Relaxed structures from a DFT study of Ga on Si's site next to vanadium (V, which isn't a vacancy) on Si's site in SiC (P63mc); 4H polytype, on the Si site with 4 C at 1.89 to 1.90 Å and the Si site with 4 C at 1.88 to 1.89 Å

They can include metastable forms, forms that only their symmetry keeps from distorting, and reference structures, such as a clean host or a free molecule. Many lattices were held, and may come from another functional. Learned potentials proposed many of the starting structures, and made any amorphous part.

A supercell with the defect (80 C, 1 Ga, 78 Si and 1 V atoms), relaxed in r2SCAN:
160
Lattice="-6.1558 10.6622 0 7.6948 -2.6655 -10.0772 -12.3116 -5.3311 0" pbc="T T T"
Si 0.004 -5.34 -10.068
Si -7.686 2.667 -10.069
Si -4.62 2.668 -10.068
C -6.158 -5.329 -8.181
C -3.075 -5.329 -8.191
C -7.698 -2.661 -8.19
C -4.615 -2.663 -8.189
C -1.539 -2.665 -8.188
C 1.537 -2.667 -8.192
C 4.615 -2.668 -8.189
C -9.238 0.003 -8.194
C -6.154 0.005 -8.196
C -3.079 0.002 -8.19
C -0.004 0.001 -8.194
C 3.073 0.002 -8.19
C -10.776 2.663 -8.191
C -7.702 2.662 -8.176
C -4.606 2.661 -8.177
C -1.539 2.666 -8.19
C 1.538 2.666 -8.189
C -6.155 5.339 -8.176
C -3.079 5.331 -8.191
C -0.001 5.331 -8.189
Si -4.608 -6.224 -7.578
Si -3.076 -3.553 -7.559
Si -0.001 -3.553 -7.554
Si -6.158 -3.541 -7.575
Si -7.696 -0.877 -7.567
Si -4.618 -0.883 -7.56
Si -1.542 -0.888 -7.56
Si 1.529 -0.891 -7.565
Si 4.605 -0.893 -7.575
Si -9.235 1.776 -7.555
Si -6.154 1.781 -7.558
Si -3.076 1.777 -7.552
Si -0.002 1.777 -7.559
Si 3.074 1.78 -7.556
Si -7.691 4.442 -7.556
Si -4.617 4.442 -7.557
Si -1.541 4.442 -7.559
Si 1.538 4.443 -7.559
Si -3.083 7.106 -7.56
Si -0.002 7.106 -7.559
C -7.75 -6.249 -5.677
C -9.238 -3.552 -5.663
C -3.077 -3.552 -5.663
C -6.158 -3.489 -5.677
C -10.774 -0.888 -5.663
C -7.697 -0.867 -5.682
C -4.617 -0.879 -5.664
C -1.546 -0.888 -5.665
C 1.517 -0.895 -5.681
C -12.314 1.773 -5.662
C -9.233 1.775 -5.662
C -6.154 1.782 -5.663
C -3.076 1.777 -5.658
C -0.003 1.777 -5.664
C -10.723 4.413 -5.682
C -7.687 4.444 -5.661
C -4.615 4.443 -5.661
C -1.541 4.442 -5.663
C -6.159 7.108 -5.66
C -3.085 7.103 -5.663
V -6.16 -5.327 -5.076
Si -1.535 -2.662 -5.037
Si -7.718 -2.63 -5.027
Si -4.599 -2.647 -5.027
Si -9.236 0.002 -5.036
Si -6.157 0.009 -5.038
Si -3.077 0.004 -5.035
Si -0.011 0.001 -5.039
Si 3.034 0.002 -5.027
Si -10.771 2.643 -5.026
Si -7.693 2.666 -5.038
Si -4.615 2.667 -5.038
Si -1.539 2.665 -5.036
Si 1.534 2.666 -5.034
Si -9.208 5.341 -5.027
Si -6.149 5.332 -5.037
Si -3.079 5.327 -5.036
Si -0.001 5.324 -5.036
Si -4.624 7.996 -5.037
Si -1.545 7.973 -5.026
C -9.331 -5.388 -3.187
C -7.693 -2.558 -3.187
C -6.147 0.019 -3.151
C -0.023 -0.001 -3.151
C -7.693 2.665 -3.151
C -12.197 5.268 -3.206
C -4.628 7.978 -3.15
C -10.772 -2.668 -3.148
C -4.615 -2.66 -3.148
C -12.312 -0.002 -3.148
C -9.241 0.01 -3.149
C -3.084 0.002 -3.148
C -10.763 2.649 -3.147
C -13.854 2.662 -3.147
C -4.612 2.671 -3.149
C -1.539 2.666 -3.148
C -9.208 5.331 -3.147
C -6.15 5.325 -3.149
C -3.076 5.33 -3.149
C -7.697 7.995 -3.149
Si -10.785 -4.456 -2.526
Ga -7.722 -4.429 -2.528
Si -12.308 -1.782 -2.519
Si -9.227 -1.766 -2.525
Si -6.164 -1.76 -2.527
Si -3.076 -1.773 -2.516
Si -13.851 0.884 -2.516
Si -10.769 0.881 -2.516
Si -7.694 0.889 -2.521
Si -4.617 0.896 -2.52
Si -1.547 0.887 -2.52
Si -12.299 3.526 -2.526
Si -15.409 3.552 -2.526
Si -9.227 3.551 -2.519
Si -6.153 3.552 -2.52
Si -3.075 3.555 -2.519
Si -10.738 6.225 -2.526
Si -7.679 6.22 -2.516
Si -4.617 6.213 -2.519
Si -6.158 8.884 -2.522
C -10.771 -4.446 -0.626
C -12.31 -1.778 -0.622
C -9.229 -1.779 -0.625
C -6.156 -1.776 -0.628
C -13.849 0.888 -0.623
C -10.771 0.887 -0.621
C -7.694 0.888 -0.625
C -4.617 0.89 -0.624
C -1.54 0.888 -0.622
C -15.391 3.554 -0.628
C -12.308 3.555 -0.632
C -9.232 3.554 -0.626
C -6.156 3.554 -0.624
C -3.077 3.555 -0.623
C -10.77 6.218 -0.63
C -7.691 6.22 -0.623
C -4.616 6.219 -0.624
C -9.233 8.885 -0.623
C -6.157 8.885 -0.626
C -13.842 6.214 -0.528
Si -10.766 -2.669 -0.008
Si -12.31 -0.001 -0.003
Si -9.231 -0.005 -0.001
Si -6.157 -0.004 -0.004
Si -3.08 0 -0.003
Si 0.003 -0.001 -0.006
Si -13.852 2.67 -0.008
Si -10.772 2.666 -0.003
Si -7.696 2.664 -0.003
Si -4.619 2.666 -0.003
Si -1.538 2.666 -0.007
Si -9.233 5.33 -0.003
Si -6.155 5.331 0.001
Si -3.078 5.333 -0.003
Si -10.776 7.997 -0.006
Si -7.694 7.997 0
Si -4.616 7.999 -0.005
